Calculated properties

With r2SCAN+rVV10, we obtain for the ligand transfer F* + SiHCl3 → Cl* + SiHFCl2, which hands Cl to a top La atom (originally bonded to 9 F) on LaF3(0001) (1.33 nm² cell) (remark: other bonds change too) a length of the newly formed Cl-La bond in the product of 2.92 Å.

Calculations on an O atom (bonded to 4 Zn; 2.78 Å from the defect) at an O vacancy with one H 4.0 Å away (charge -1; as H on metal; the missing O was bonded to 1 In, 1 Ga and 1 Zn; the metals nearest to the vacant site are Ga at 1.4 Å, In at 1.7 Å, Zn at 2.2 Å, Zn at 3.3 Å and In at 3.5 Å) in amorphous form of InGaZnO₄ with r²SCAN (remark: not checked against measurements; a learned potential made the glass; metals trap two of the electrons, and in HSE06 such forms are almost never as stable as charge +1; without the cell's charged background, about 0.2 eV higher per unit of positive charge; with the core hole its sign may differ) yield an initial-state ΔBE(O 1s) vs. the O mean in the defect-free film of 0.19 eV and an initial-state O 1s core-level binding energy shift relative to the same atom in the defect-free structure of 0.00 eV.

Calculations on osmium substituting for titanium (OsTi) in antiferrodistortive SrTiO₃ (charge +3, spin 1/2, about C1 symmetry, nucleus: Os with 6 O at 1.82 to 1.89 Å, part of the defect and with the most spin) with HSE06 (remark: transition-metal guests' couplings missed their lab check; some of the distortion may be the host's own; the orbital term is left out, and may be large; the isotropic part lacks core polarization; in a test radical the isotropic part was over 25% off the all-electron value) yield an axial part b of the ¹⁸⁹Os hyperfine interaction (A∥ = a_iso + 2b) of -75.5 MHz.

Calculations on a loss peak (mostly the O-H stretch of OH bonded to Hf; the higher in wavenumber of 2 such) in the infrared difference spectrum (after less before, reacting groups only, field normal to the surface, 20 cm-1 line width) of the step Hf-O-H* + Hf(NMe2)4 → Hf-O-Hf(NMe2)3* + HNMe2 (earlier: HfCl4 binds at O-H and loses Cl as HCl, then H2O replaces the grafted group's Cl with OH, releasing HCl (three times)) on α-cristobalite SiO2(101) with 4.9 single silanols per nm² (1.6 nm² cell) with r2SCAN+rVV10 (remark: such values missed their lab check in r2SCAN+rVV10; the product may have lower forms) yield a harm. freq. of 3928 cm^-1.

With RPBE//r2SCAN+rVV10, we obtain for the etch step (*Ge)(*GeH)GeCl2 + HCl(g) → (*Ge)GeCl3 + *GeH2 (HCl breaking the Ge-Ge chain bond; once the site has reacted with 1 HCl) on Ge(110), with one H on each top Ge atom (1.36 nm² cell) (remark: r2SCAN+rVV10 missed its lab check on barriers; a higher saddle may lie on the way; other bonds change too; the saddle covers only a later part of the step) an activation energy from the adsorbed state of 0.84 eV and a ΔETS vs. isolated reactants of 0.82 eV.

With PBEsol ΔSCF on HSE06 geometries, we obtain for a Ga atom (bonded to 4 O at 1.79 to 1.88 Å; 3.1 Å from the defect's centre; 0.3 Å into the amorphous InGaZnO4 from the interface) at an O vacancy with added H (charge +3; 2.1 Å into the amorphous InGaZnO4 from the interface) in a stack of amorphous Al2O3 on amorphous InGaZnO4 (remark: atoms' shifts narrowly missed their lab check; one small model of the interface; includes a wider rearrangement of the stack; an unsure alignment; atoms move off their sites; the passivant doesn't stay bonded at the defect) a Ga 2p binding energy shift with respect to the same atom without the defect of 0.57 eV, a Ga 2p ΔBE, initial-state part (with defect minus without, same atom) of 0.49 eV and a screening part of the defect-induced Ga 2p core-level shift (same atom, with vs. without the defect) of 0.08 eV.

Calculations on an F atom (bonded to Hf of the surface; F-surface Hf 2.01 Å) of reacted NF3 (split into NO (with O from the slab, with no bond to the surface) and 3 × F (on Hf)) on fluorinated monoclinic HfO2(001), with 7.6 bridging F per nm² (coverage 0.95 per nm²) with HSE06 ΔSCF on r2SCAN+rVV10 geometries (remark: not checked against measurements; one of several forms of this termination; the surface is metastable, as it has a lower form; other products may be lower) yield a F 1s core-electron binding energy shift (ΔCEBE) relative to F bound to N in an isolated NF₃ molecule of -5.15 eV.

Calculations on the band of the symmetric Ru-O stretch of O bonded to three Ru (the lower in wavenumber of 2 such; one mode per cell) at the reacting site after the step RuO4 → RuO3* + O* on bare Ru(0001) (1.0 nm² cell) with PBEsol (remark: the product may have lower forms) yield an average interatomic distance in the bonds that stretch of 1.972 Å.

Calculations on perovskite CaTiO3 with 4 Nd for Ca and 4 Al for Ti in 8 formula units (one quasi-random cell, stress-free, space group P1, pseudocubic axes a ≤ b ≤ c, single domain at 0 K and fixed strain) with PBEsol (remark: the same calculation in r2SCAN+rVV10 missed its lab check; the perovskite cell's tilts and polarity may come from its cation order; the cell is polar, so this may be a frozen ferroelectric's response; r2SCAN+rVV10 overestimates undoped CaTiO3's permittivity) yield a ΔD/(ε0 ΔE) along a between E = ±1 MV/cm of 43.8, a ΔPa at E = 1 MV/cm (stiffer polarity) of 3.76 μC/cm², an energy stored per unit volume at 1 MV/cm along a, in the less easily polarised sense of 1.85 J/cm³, a change in a-axis polarization from 0 to 1 MV/cm for the field polarity with the larger response of 3.82 μC/cm² and a Wst (1 MV/cm, E ∥ a, softer sense) of 1.89 J/cm³.

With PW6B95-D3(BJ)//ωB97X-D3(BJ), we obtain for the gas-phase protolysis Al(CH3)2Cl + CH3CH(CH3)OH → Al(CH3CH(CH3)O)(CH3)Cl + CH4 (remark: the same calculation in ωB97M-V missed its lab check on activation energies) a 298 K activation enthalpy for the singlet channel measured from the separated-reactant asymptote of -26.3 kJ/mol.

Calculations on a bilayer of H-MoSeTe (Se-Mo-Te from the bottom) on H-MoSeTe (Te-Mo-Se from the bottom) sliding from AbA BcB to AbA CaC stacking (registry given bottom first, anions in caps) with optB86b-vdW (remark: the same calculation in r2SCAN+rVV10 missed its lab check; sensitive to the choice of valence shells) yield a shear domain wall thickness in the FK model of 3.48 nm.

Calculations on V_N near the Si₂N₂O/Si(001) interface (0.2 Å into the Si from interface 1, Si coordination 3) with HSE06 (remark: one site in one model; this method missed its lab check) yield an A_iso(29Si) of the atom with the highest spin population, q = 0 of -320.1 MHz.

With r²SCAN, we obtain for the Cu_Mo + N_i defect complex in Mo [Im3̄m] (separated by 3.52 Å, 2 host atoms adjacent to both, 6 Mo around N, 108-site supercell) a closest N-Mo contact of 1.94 Å.

With r2SCAN-D4/SMD//B3LYP-D4, we obtain for the aqueous cleavage of the Si-Si bond of SiF-Si at a corner of a ten-atom cage cut from silicon and capped with H, as on a (111) face (a cluster model of silicon) by water (helped by H3PO4) (explicit solvation by 3 further H2O, 1 mol dm⁻³ etchant, by an associative mechanism) (remark: this method missed its lab check; the change with temperature is unreliable) a common logarithm of the transition-state theory (TST) rate per bond per second in 1 molar etchant at 80 °C of -4.3 and a common logarithm of the transition-state theory (TST) rate per bond per second in 1 molar etchant at 160 °C of -3.1.

With HSE06 on r2SCAN geometries, we obtain for an O atom (bonded to 2 In and 1 Zn; 3.20 Å from the defect) at an O vacancy with one H 2.0 Å away (charge -1; as H on metal; the missing O was bonded to 3 In; the metals nearest to the vacant site are In at 1.7 Å, In at 1.7 Å, In at 2.2 Å, Ga at 3.6 Å and Ga at 3.6 Å) in amorphous InGaZnO_x (In/Ga/Zn molar ratio 3/1/2) (remark: such values missed their lab check; a learned potential made the glass; metals trap two of the electrons, and in HSE06 such forms are almost never as stable as charge +1) a NQCC C_Q for ¹⁷O of 3.70 MHz.

With RPBE//r2SCAN+rVV10, we obtain for the ligand transfer O* + BF3 → O-BF2* + F*, which hands F to a top Zn atom (originally bonded to 3 O) on clean w-ZnO(101̄0) (1.34 nm^2 surface supercell) (remark: not checked against measurements; a higher saddle may lie on the way; the saddle covers only part of the step) a reverse barrier of 0.18 eV.